formula  symmetry  functional  calculated band gap including spin-orbit coupling [eV]
Cu1 Na1 O2  #12  derived from HSE06 and from r2SCAN's bands fitted to HSE06's (with spin-orbit coupling)  2.58